Simulation summary

Zr2Pd2Ag2InAl (P-4m2), Pb substituting for In, 1 in 4 by r2SCAN+rVV10 → density of states within about 0.4 eV of the Fermi level 0.355 states/eV per atom